Computed values

MnNiSTe (R3m), sheet, 3 layers; DFT (LDA) (remark: doubtful); work function: 4.90 eV
YSc2Ir3(110) (P4/mmm), 6.8 Å film; DFT-r2SCAN; work function: 4.11 eV
Ta5Pt(100) (C2/m), 19.3 Å film; DFT-HSE06; work function: 4.17 eV
CoAl3(100) (P4_2/mnm), 6.2 Å film; OFR2; work function: 4.26 eV
Cs2WBr6(110) (Fm-3m), 11.2 Å film; AM05; work function: 4.08 eV
PtPdTe2Se2(010) (P2_1/c), 16.3 Å film; rSCAN; work function: 5.07 eV
NiCuZnAl(110) (P4mm), 8.2 Å film; DFT-PBEsol; work function: 4.77 eV
Au6Cu5In, film, in (001) orientation,, about 13 Å thick ({110} on the underlying cubic axes); DFT-r2SCAN; work function: 5.00 eV